{"formula": "rhombohedral Fe3AsO7", "sg": "R3m", "case": "ferromagnetic (0001) planes stacked antiferromagnetically", "xc": "PBE+U", "net spin moment [μB/atom]": 0.00}
{"formula": "tetragonal Cd3Al", "sg": "P4/mmm", "xc": "DFT-PBE", "electronic DOS in a window of about ±0.2 eV centered on the Fermi energy [states/eV per atom]": 0.338}
{"formula": "LiV2O4 spinel", "case": "Fd-3m input geometry", "xc": "DFT-PBEsol", "remark": "doubtful: it includes the strain energy of another functional's geometry", "E_f [eV atom⁻¹]": -2.33}
{"formula": "tetragonal Pb2ZnTe3", "sg": "I4/mmm", "case": "at 2 gigapascals", "xc": "DFT (r2SCAN)", "relative change in volume ΔV/V_0 [%]": -4.614}
{"formula": "cubic LaB6", "sg": "Pm-3m", "case": "at 6 gigapascals", "xc": "DFT (r2SCAN)", "lowest optical-branch frequency at the BZ center (negative for an imaginary mode) [cm-1]": 204.5}
{"formula": "half-Heusler HfNiSn", "sg": "F-43m", "case": "-1.5% uniaxial strain along [111]", "xc": "optB88-vdW", "remark": "without LO-TO splitting", "highest-frequency Γ mode without LO–TO splitting [cm-1]": 210}
{"formula": "tetragonal Cs2Ge2Cl3Br3", "sg": "P-4m2", "case": "at 1 gigapascals", "xc": "DFT-PBE", "cell parameter a [Å]": 5.424, "c lattice constant [Å]": 10.82, "density [g/cm³]": 3.952, "average distance from each atom to its closest neighbor [Å]": 2.910, "shortest Cs–neighbor distance in the first coordination shell [Å]": 3.772, "d_max from Cs to its first coordination shell [Å]": 3.888}
{"formula": "tetragonal ordered Hf0.6Ti0.4O2", "sg": "I4/mmm", "xc": "MACE-MPA-0 (machine-learned potential)", "mean atomic volume [Å³ per atom]": 10.3}